r2SCAN run on isolated Zn atom dissolved in compacted a-SiO2, charge 0, mean over cells (remark: not checked against measurements; the glass is a bond-switching model) finished: activation barrier for moving 10 Å from the ground-state site = 1.72 eV
r2SCAN-D4//ωB97X-D3(BJ) run on the gas-phase dissociative electron attachment e⁻ + HfCl(OH) → Hf(OH) + Cl⁻ (remark: not checked against measurements; the spin-orbit correction may lower a closed shell slightly too much) finished: thermodynamic threshold energy at 0 K = 1.70 eV
r2SCAN+rVV10 run on initially clean Cu(100) after adsorption of 1.0 H atoms per nm², 1.01 nm² cell finished: number of broken back bonds per cell = 0.0
optB88-vdW//rev-vdW-DF2 run on Cl_ad on the Co/Si-terminated (110) facet of CoSi2 (remark: the same calculation in rev-vdW-DF2 missed its lab check on binding energies) finished: Gibbs adsorption energy within the harmonic approximation at 200 °C and 10 Pa = -2.34 eV, Gibbs adsorption energy within the harmonic approximation at 300 °C and 10 Pa = -2.13 eV, Gibbs adsorption energy within the harmonic approximation at 400 °C and 10 Pa = -1.93 eV
r2SCAN+rVV10 with PBEsol's Born charges and ε∞ run on perovskite-type SrTiO3/BaZrO3 superlattice with (001) interfaces, 3 and 1 cation planes in turn, stress-free, space group Pc, pseudocubic axes a ≤ b, single domain at 0 K and fixed strain (remark: this method missed its lab check; the cell is polar, so this may be a frozen ferroelectric's response; omits the quantum motion that keeps real SrTiO3 non-polar) finished: average static permittivity ⟨εs⟩ = 61.4, total (electronic + ionic) out-of-plane dielectric constant = 82.1, static dielectric constant along a = 51.0, static εr along b = 51.0, static dielectric constant along c = 82.1
PBEsol ΔSCF on r2SCAN+rVV10 geometries run on a-InGaZnO4 (6.9 OH/nm²), Al atom (in C3H8AlO2; bonded to 2 O, and to 2 O of the surface) of the adsorbed product of the step O-AlMe(OiPr)* + H2O → O-Al(OH)(OiPr)* + CH4 (earlier: AlMe2(OiPr) monomer binds at O-H and loses Me as CH4), coverage 0.86 per nm² (remark: its lab check passed, but had no case like this; one small patch, and a learned potential made the glass; the surface is metastable, as it has a lower form; its calibration, in a metal, may not carry over; the product may have lower forms) finished: Al 2p3/2 BE (vs. E_vac of the adsorbate-free surface, one-point calibration to experiment) = 78.43 eV
RPBE//r2SCAN+rVV10 run on initially bare W(110), after adsorbing 1.2 Cl per nm², reaction HCl(g) → Cl(surface) + 1/2 H2(g), 0.85 nm² cell (remark: r2SCAN+rVV10 missed its lab check) finished: mean energy change of the reaction on going from zero to this coverage = -1.44 eV
r2SCAN+rVV10 with HSE06 band edges run on As2Se3 (arsenic triselenide) (C2/m, monoclinic), Cu in an interstitial position (Cu_i) (remark: a lower state may be missing; less sure for a partly filled d or f shell; this method missed its lab check) finished: ε(1+/1-) − Ev = 0.78 eV, Ec − ε(1+/1-) = 0.28 eV
r2SCAN + T-matrix and Boltzmann transport run on α-gallium oxide, As dopant on a Ga site (As_Ga), neutral, averaged over directions (remark: this method missed its lab check; may not be converged in the phonon mesh) finished: phononic thermal conductivity at 300 K with 1 × 10¹⁷ defects per cubic centimeter = 16.3 W/mK, phonon thermal conductivity at 300 K and a defect density of 1 × 10¹⁸ cm⁻³ = 16.3 W/mK, phonon contribution to the thermal conductivity at 300 K with 1 × 10¹⁹ defects per cm³ = 16.0 W/mK, lattice thermal conductivity (LTC) with 1 × 10^20 defects/cm^3 at T = 300 K = 14.0 W/mK, lattice thermal conductivity at 300 K for a defect concentration of 1 × 10²¹ cm⁻³ = 8.73 W/mK
LAK + a wind-force scattering model run on Ta (tantalum) (Im-3m, cubic), vacancy-mediated jump of one Al solute atom into an adjacent vacant Ta site, 2.86 Å jump with fractional vector 0.5, 0.5, 0.5 (remark: the same calculation in r2SCAN missed its lab check; its sign is often wrong in transition metals) finished: K (= Z*w·ρ, j ∥ jump direction, negative along the electron flow) = 51 μΩ-cm
TASK run on Zn substituting for Hf near the a-HfO2/a-InGaZn4O7 interface, 4.7 Å into the amorphous HfO2 from interface 1, at a site bonded to 7 O (remark: one site in one model; shallow levels aren't counted; its depth differs with its charge) finished: equilibrium charge state for EF = E_VBM of a-InGaZn4O7 = 0.00 e, stable charge state at the CBM of amorphous InGaZn4O7 = -2 e
HSE06 run on 2H-aluminum nitride, complex of a Fe dopant on an Al site and an Al vacancy (Fe_Al–V_Al), in the lowest form on its migration path (remark: a rival form or path lies close; not checked against measurements) finished: relaxation volume in charge state -3 with the Fermi level at the valence band maximum = 9.8 Å3, relaxation volume in charge state -3 with the Fermi level at the conduction band minimum = -11.2 Å3
r2SCAN+rVV10//rev-vdW-DF2 run on step in which adsorbed CH2CHCH(CH2)O and adsorbed O react to give adsorbed CH2CH(O)CHCH and adsorbed OH on Mo(110) (remark: not checked against measurements) finished: reaction energy E_rxn, non-interacting separate adsorbates = 0.50 eV
RPBE-D3//r2SCAN+rVV10 run on hexafluoroacetylacetone (enol) adsorbed on bare monoclinic WO3(001), coverage 0.92 per nm², intact (remark: not checked against measurements) finished: E_ads (negative for stable adsorption) = -0.55 eV
HSE06 on r2SCAN geometries run on amorphous oxide of Ga and Zn in the atomic ratio 5:1, Ga atom (bonded to 4 O; 3.60 Å from the defect) at interstitial H (charge -1; as H on metal; nearest metals Ga at 1.6 Å, Ga at 2.5 Å, Ga at 2.8 Å, Ga at 3.0 Å and Ga at 3.3 Å) (remark: such values missed their lab check; a learned potential made the glass; usually not the lowest form at this charge) finished: ⁷¹Ga NMR quadrupolar coupling parameter C_Q = -17.8 MHz
HSE06 run on Σ37 (610)[001] symmetric tilt grain boundary in rock-salt MgO (remark: not checked against measurements) finished: grain boundary energy = 1.544 J/m²
PBE0-D3(BJ)//ωB97X-D3(BJ) run on electron-attachment-induced fragmentation of vapor-phase VOCl3 into VOCl2⁻ and neutral Cl (remark: not checked against measurements) finished: thermodynamic threshold energy at 0 K = 0.35 eV
PBEsol run on B31 rhodium silicide (remark: not checked against measurements) finished: ρ₀λ product along a (constant mean free path approximation) = 107 ×10⁻¹⁶ Ω m², b-axis ρ₀λ figure of merit in the constant-mean-free-path approximation = 17.6 ×10⁻¹⁶ Ω m², c-axis ρ₀λ figure of merit in the constant-mean-free-path approximation = 31.0 ×10⁻¹⁶ Ω m², direction-averaged ρ₀λ product (constant mean free path approximation) = 30.5 ×10⁻¹⁶ Ω m²
HSE06 run on Si vacancy near the Si3N4/Si(001) interface, 9.3 Å into the Si from interface 2, at a site bonded to 4 Si (remark: one site in one model) finished: total spin magnetisation in charge state +2 = 0.00 μB, nearest Si–Si spacing across the vacancy for q = +2 = 3.78 Å
RPBE//rev-vdW-DF2 run on CH3CH adsorbed on Si-terminated Mo5Si3(110) (remark: the same calculation in rev-vdW-DF2 missed its lab check) finished: formation energy relative to CH4(g) and H2(g) = 1.74 eV
r2SCAN run on the Si vacancy on Y-terminated CrB-type YSi(010), ideal cut, lowest-energy termination (remark: this method missed its lab check on pure metals' adatoms; uses lower magnetic states in which it wasn't relaxed; this ideal face wouldn't be stable in equilibrium) finished: migration barrier along [001] = 2.65 eV, Ea of diffusion ∥ [001], formation energy included, stoichiometric crystal at 300 °C = 4.30 eV, migration energy perpendicular to [001] = 3.11 eV, E_f + Em, diffusion ⊥ [001], stoichiometric, 300 °C = 4.76 eV
HSE06 ΔSCF on r2SCAN geometries run on amorphous In-Ga-Zn-O (In:Ga:Zn = 2:1:1), O atom (neighbours Ga at 1.85 Å (which has 4 O), Zn at 1.99 Å (4 O), In at 2.12 Å (6 O), In at 2.33 Å (5 O)), defect-free, quenched sample 5 (remark: not checked against measurements; a learned potential made the glass) finished: O 1s binding energy relative to the average for oxygen in the defect-free film = 0.29 eV
r2SCAN+rVV10 run on Sn_n (n = 6) on O-precovered Ru(0001) (¼ ML O in hcp hollows, 2×2 periodicity), lowest heaped or upright form (remark: the slab's magnetism may be an artefact) finished: r_min(Sn-Sn) within the cluster = 2.91 Å, min. distance to a surface ruthenium atom = 2.57 Å, total Bader charge of the cluster = 1.99 e, net Hirshfeld spin moment of the cluster = 0.0 μB, cluster adhesion energy referenced to the unrelaxed gas-phase cluster in its supported shape (positive means bound) = 13.31 eV
r2SCAN+rVV10//rev-vdW-DF2 run on CH3CH2CH2C_ads on iridium (211) (remark: the same calculation in rev-vdW-DF2 missed its lab check) finished: formation energy relative to CH4(g) and H2(g) = 1.96 eV